Calculated properties

antifluorite Li<sub>2</sub>Se, I<sub>Se</sub>, 1/16 substitution / BLYP (remark: doubtful: it includes the strain energy of another functional's geometry) / energy of substitution: 2.98 eV